With r2SCAN on HSE06 geometries, we obtain for the complex formed by Hf-site Ba and Hf-site W (Ba_Hf–W_Hf) in monoclinic hafnium dioxide (charge +1, spin 1/2, about C1 symmetry, nucleus: O with 1 O at 2.03 Å and 4 Hf at 2.15 to 2.79 Å, with the most spin) (remark: a lower, rearranged state exists; in a test radical the isotropic part was over 25% off the all-electron value) a ¹⁷O isotropic hyperfine coupling constant of -107 MHz and an anisotropic part b of the ¹⁷O hyperfine interaction (A∥ = a_iso + 2b) of -86.6 MHz.